Calculated properties

At the ωB97M-V//ωB97X-D3(BJ) level, the gas-phase abstraction Ni(tmeda)Cl2 + H → Ni(CH3N(CH2)CH2CH2N(CH3)CH3)Cl2 + H2 (tmeda: tetramethylethylenediamine) (remark: this method missed its lab check on activation energies; spin-contaminated) shows a H(TS) − H(separated reactants) at 298 K on the doublet (S = 1/2) surface of 60.6 kJ/mol.
According to rev-vdW-DF2, a bilayer of WSSe (S-W-Se from the bottom) in AbA AcA stacking (sites lettered from the bottom, anions in capitals) (remark: not checked against measurements; sensitive to the choice of valence shells) has a relative stacking energy (AbA BaB set to zero) of 71.39 meV per unit cell and an interlayer separation measured between the facing planes of atoms of 3.681 Å.
At the transition-state theory on RPBE//r²SCAN+rVV10 level, the etch step (*Ge)(*Si)SiF2 + HF(g) → (*Si)SiF3 + *GeH (HF breaking the Si-Ge back bond; once the site has reacted with 1 F2) on (100)-(2×1) Si₀.₅Ge₀.₅ with one F on each dimer atom (at a site where one Si atom starts bonded to F at 1.59, F at 1.59, Si at 2.34, Ge at 2.38 Å, 1.22 nm² cell) (remark: r2SCAN+rVV10 missed its lab check on barriers; one random arrangement of the alloy) shows a log10 of the rate per vacant site in s⁻¹ for barrier crossing from the gas phase, 1 Torr and 25 °C of -19.7, a log10 of the rate per vacant site in s⁻¹ for barrier crossing from the gas phase, 1 Torr and 250 °C of -10.3 and a log10 of the rate per vacant site in s⁻¹ for barrier crossing from the gas phase, 1 Torr and 600 °C of -5.2.
According to HSE06 ΔSCF on r²SCAN+rVV10 geometries, a surface O atom (bonded to H and Si, and to Ta of the adsorbate; level with the adsorbate-free surface's top heavy atom) beside the adsorbed product of the step O-TaCl4* + AlMe3 → O-TaMeCl3* + AlMe2Cl (earlier: TaCl5 binds at O-H and loses Cl as HCl) on α-cristobalite SiO2(101) with 4.9 single silanols per nm² (coverage 0.61 per nm²) (remark: its lab check passed, but had no case like this; the product may have lower forms) has a binding energy Eb of the oxygen 1s level with respect to the vacuum level of the surface without adsorbates (calibrated to one measured line) of 539.14 eV and a ΔEB(O 1s) relative to the substrate line of 1.19 eV.
At the one-shot HSE06 on r²SCAN+rVV10 orbitals and geometries level, a free-standing (-201) film of 6 cation layers cut from β (C2/m) Ga2O3 (indexed on a 12.2 × 3.0 × 5.8 Å cell, 2×1 cell, with 6 H2O taken up on each face per 45 Å² cell) (remark: the same calculation in r2SCAN+rVV10 missed its lab check) shows a surface energy per unit area (mean of both faces, relative to the crystal and free H2O at 0 K) of -1.01 J m-2 and a binding energy per adsorbed H₂O relative to the pristine film (negative for favorable binding) of -0.911 eV.
At the r²SCAN level, Ge on In's site next to N on O's site in bixbyite In2O3 (Ia-3) (charge 0, C1 symmetry, atom: the defect's N, with 1 Ge, 3 In and 1 O as neighbours) shows a largest eigenvalue of the on-site force-constant matrix (all other atoms held fixed) of 22.7 eV/Å², a middle eigenvalue of the on-site force-constant matrix with all other atoms held fixed of 14.5 eV/Å² and an on-site force constant along the softest direction (all other atoms fixed) of 12.7 eV/Å².
According to DD-r²SCAN, P_{Al} in corundum (Al₂O₃) (net spin 1 μB at charge -1 and 0 μB at charge -2) (remark: such values missed their lab check) has a relaxation energy in charge state -1, from the equilibrium geometry of charge state -2 of 2.11 eV, a Huang-Rhys parameter for charge state -1, from the relaxed geometry of charge state -2 of 44, an effective phonon energy ħΩ in charge state -1, along the -1/-2 configuration coordinate of 43 meV, a relaxation energy in charge state -2, from the equilibrium geometry of charge state -1 of 1.83 eV, a Huang-Rhys parameter for charge state -2, from the relaxed geometry of charge state -1 of 41 and an effective phonon energy ħΩ in charge state -2, along the -1/-2 configuration coordinate of 38 meV.
At the HSE level, V_O near an interface of Hf₀.₅Zr₀.₅O₂/SiO₂/Si(001) (4.7 Å into the amorphous Hf0.5Zr0.5O2 from interface 3, the second interface of SiO2 with Hf0.5Zr0.5O2, at a site bonded to 2 Hf + 1 Zr) (remark: one site in one model; one charge is only metastable; the glass itself may hold the carrier; includes a wider rearrangement of the stack; not converged with the cell's size; a lower structure may be missing; this method missed its lab check; includes rebonding) shows a 1D configuration coordinate offset ΔQ, charge states +2/+1 of 13.5 amu^½ Å.
According to rev-vdW-DF2, the reaction TiBr* → Ti* + Br* on Al-terminated γ-TiAl(110) (remark: this method missed its lab check) has an energy barrier for the surface reaction from the adsorbed initial state of 0.90 eV.
At the PBEsol on HSE06 geometries level, V_{C} in 4H-SiC (P6₃mc) (4H polytype, charge -1, spin 1/2, on the quasi-cubic site of C, about Cs symmetry, nucleus: Si with 3 C at 1.88 to 1.93 Å, with the most spin, mean of 2 alike) shows a spin density integrated over the atom's Voronoi cell of 0.209 electrons.
According to transition-state theory on r²SCAN+rVV10, the reaction Hf(NMe2)4 → C8H23HfN4* + H* (by C-H scission; Hf(NMe2)4 = tetrakis(dimethylamido)hafnium) at a full inhibitor layer of acetic acid (bound by AcOH → C2H3O* + O* + ½ H2; 3.9 per nm²) on Mo(110) (clean surface) (1.54 nm² cell, gas at 10 Pa) (remark: not checked against measurements; a product has no bond to the surface, and might desorb; with estimated vibrations) has a lg(k_rev/s⁻¹), T = 250 °C of 9.9.
At the r²SCAN+rVV10 level, MoO2Cl2 adsorbed on a full inhibitor layer of CF3COOH (bound by CF3COOH + NH2* → C2O2F3* + NH3; 3.4 per nm²), less one molecule per cell, on non-crystalline Si₃N₄ with 4.3 surface NH₂ and 4.3 surface NH per square nanometer (1.16 nm² cell) (remark: not checked against measurements; one patch of a glass that a learned potential made; the slab has a lower form) shows an energy change on adsorption of the intact molecule (negative if bound) of -0.98 eV.
At the one-shot HSE06 on r²SCAN+rVV10 orbitals and geometries level, a free-standing (100) film of 6 cation layers cut from monoclinic (P21/c) HfO2 (with 2 NH3 taken up on each face per 27 Å² cell) (remark: not checked against measurements; sensitive to the arrangement of H; the k-mesh can miss a band edge) shows an EA (bulk band edge, mean of both faces) of -0.57 eV.
At the rev-vdW-DF2 level, CH₂C(O)CHC(O)O* on Cu(111) (remark: this method missed its lab check) shows an E_f [CH₄(g)/H₂O(g)/H₂(g) reference] of 6.00 eV.
According to rev-vdW-DF2//r²SCAN+rVV10, the reaction BCl3(g) + H* → BCl2* + HCl(g) (exchange with a surface group; the two bonds swap partners) at a surface Si atom on hydrogen-covered (111) surface of silicon (1.15 nm² cell) (remark: not checked against measurements) has an E_ads before reaction (negative = bound) of -0.28 eV, an energy of the separated products relative to the separated reactants of 0.54 eV, an energy of reaction with all products still adsorbed, relative to the isolated reactants of 0.38 eV and a ΔE_des (gaseous product) of 0.17 eV.
According to r²SCAN, Nb_{Ge} in rutile GeO₂ (charge +1, atom: Ge with 6 O at 1.85 to 1.91 Å, 2.9 Å from the defect) has a ground-state Bader charge of Ge of 2.59 e and a Bader charge difference Δq of Ge (defective minus pristine crystal) of 0.01 e.
According to DD-RSH-CAM, Ruᵢ in cubic BP (remark: a lower state may be missing; this method missed its lab check on levels) has a ZPL of the conduction-band-to-defect transition (initial charge state +1) of 1.31 eV, a Franck–Condon shift for electron capture at charge +1 of 0.30 eV, a mean phonon energy of the q → q − 1 electron-capture transition with q = +1 of 38 meV, a S (Huang–Rhys, lower bound) for e⁻ capture at q = +1 of 7.8, a classical electron capture barrier ΔEb (initial charge +1) of 0.88 eV and a vertical emission energy for radiative electron capture by the +1 state of 1.02 eV.
According to RPBE//rev-vdW-DF2, the reaction Ru(C2H5)Cp(CO)2* + H* → Ru(C2H5)(CO)2* + CpH* on Ru(0001) precovered with 7.5 H per nm² (1.59 nm² cell) (remark: a lower path, on which other bonds change too, may exist; DFT didn't follow the whole path; the clean surface's cell may differ in width; the clean surface's value is doubtful) has a ΔΔE_TS (covered − clean, each vs. gas phase) of 0.76 eV.
At the r²SCAN+rVV10 with HSE06 band edges level, B_{P} in ordered InAs₀.₂₅P₀.₇₅ (P4̄3m) (an ordered alloy, in the growth that favours it most, with chemical potentials relative to the elements of -0.28 eV for B and -0.7 eV for P) (remark: the defect may not keep this charge in a larger cell; not checked against measurements) shows a formation energy in the +1 charge state with the Fermi level at the valence band maximum of 3.92 eV.
At the ωB97M-V//ωB97X-D3(BJ) level, the reactant complex (RC) of HfCl₄(g) + B(OH)(OSiH₃)₂(g) → Hf(OB(OSiH₃)₂)Cl₃(g) + HCl(g) (singlet; second reactant: a molecular model of boron's hydroxyl; surface modeled: silica) (remark: not checked against measurements) shows a ΔH(298 K) relative to separated reactants of -63.6 kJ/mol.
According to r²SCAN+rVV10, a freestanding Hf₀.₅Zr₀.₅O₂ membrane with (011) faces and 4 cation layers, derived from the polar oIII polymorph (Pca2_1) (polar axis c, Hf and Zr in alternate planes, bare) (remark: not checked against measurements; it may have no barrier to the lower form; only metastable) has an interlayer separation Δz between cation planes 1 and 2 (plane 1 at the positive polar surface) of 1.609 Å, an interlayer separation Δz between cation planes 2 and 3 (plane 1 at the positive polar surface) of 2.016 Å and an interlayer separation Δz between cation planes 3 and 4 (plane 1 at the positive polar surface) of 1.468 Å.
At the rev-vdW-DF2 level, Si(CH3)3(N(C(CH3)(NCH3))(CH3)) adsorbed on Ir(111) shows an adsorption-induced change in zero-point energy of 0.04 eV, a q_ads (Bader) of -0.14 e, an adsorption-induced work function change at a coverage of one adsorbate per 1.61 nm² of -1.31 eV and a largest harmonic frequency of the adsorbed species of 3060 cm^-1.
At the scalar-relativistic r²SCAN level, a pair of neutral La and Lu atoms in vacuum (lowest electronic state found, the interaction energy over the bare nuclei's repulsion) (remark: not checked against measurements) shows a ratio of the interatomic potential to the unscreened nuclear Coulomb repulsion at 0.4 Å of 0.0583, a ratio of the interatomic potential to the unscreened nuclear Coulomb repulsion at 0.45 Å of 0.0451, a ratio of the interatomic potential to the unscreened nuclear Coulomb repulsion at 0.5 Å of 0.0356, a ratio of the interatomic potential to the unscreened nuclear Coulomb repulsion at 0.6 Å of 0.0231, a ratio of the interatomic potential to the unscreened nuclear Coulomb repulsion at 0.7 Å of 0.0153 and a ratio of the interatomic potential to the unscreened nuclear Coulomb repulsion at 0.8 Å of 0.0103.
At the r²SCAN+rVV10 level, a C atom (bonded to 3 H and Pt; one of 2 alike) of gaseous (1,5-cyclooctadiene)dimethylplatinum (PtMe2(cod)) (isolated molecule) shows an internuclear distance of the carbon-hydrogen bond of 1.09 Å and an internuclear distance of the carbon-platinum bond of 2.06 Å.